rev-vdW-DF2 run on adsorbed NH2 on Ru(0001) (cyclopentadienyl precoverage 1.9 nm⁻²), supercell area of 1.59 nm² finished: net Bader charge of the adsorbate = -0.38 e, ΔΦ_ads = -0.15 eV, highest unscaled harmonic adsorbate frequency ω_max = 3386 cm⁻¹
rev-vdW-DF2 run on HCOO on F-precovered Mo(110) (7.1 F/nm²), supercell area of 1.12 nm² (remark: the layer rearranges into a higher form than its reference, and a lower one may exist) finished: net Bader charge of the adsorbate = -1.10 e, ΔΦ_ads = -0.32 eV, highest unscaled harmonic adsorbate frequency ω_max = 3030 cm⁻¹
r2SCAN+rVV10 run on BCl3 on α-cristobalite SiO2(101) with 4.9 Si-CH3/nm², non-dissociative adsorption, θ = 0.61 nm⁻² finished: net Bader charge of the adsorbate = 0.00 e, shift in the local vacuum level above the surface upon adsorption = 0.04 eV